First-principles data

Formula; Symmetry; Case; Functional; Remark; Result
L12 GeNi3(111); -; -; the study of a molecule's splitting in DFT (r²SCAN, on a path from the gas that only a learned potential relaxed); on (111); r2SCAN H2S(g) dissociative chemisorption barrier 0.00 eV
Cu2MnPd8(51-1); C2/m, no. 12; -; r2SCAN; on (51−1), with the saddle 0.64 eV below the gas; r2SCAN H2S(g) dissociative chemisorption barrier 0.00 eV
As2P4Pd3(100); Pbca, no. 61; -; r2SCAN; on (100), with the saddle 0.23 eV below the gas; r2SCAN H2S(g) dissociative chemisorption barrier 0.00 eV
Be3Ni(111); Pm-3m, no. 221; -; r2SCAN; on (111), nearest to Be and Ni; "r2SCAN H2S(g) dissociative chemisorption barrier 0.01 eV; r2SCAN E_act for H2S_ads dissociation 0.25 eV; energy of the H2S dissociation transition state with the r2SCAN functional 0.01 eV"
Li2Pt3As; R-3m; (0001) surface; r2SCAN; on (0001), with the saddle 0.20 eV below the gas; r2SCAN H2S(g) dissociative chemisorption barrier 0.00 eV
L12-ordered CoNi3(111); -; -; r2SCAN; on (111), with the saddle 0.44 eV below the gas; r2SCAN H2S(g) dissociative chemisorption barrier 0.00 eV